Task: estimate the PBE+U result for Sr3YVO6 (C2/c).
Answer: largest spin moment on one atom 1.820 μB